First-principles data

Formula	Symmetry	Theory	Atomisation energy per atom calculated with AFQMC [eV atom⁻¹]	Relative correlation contribution to the cohesive energy [%]	measured
zinc-blende CdSe	F-43m	AFQMC on cohesion (with the RPA's size correction)	2.60	40	CdSe (P63mc): cohesive energy = 484 kJ/mol, or 2.51 eV per atom (heats of formation)
Li3BN2	P42/mnm	AFQMC on cohesion (with the RPA's size correction)	4.38	35	-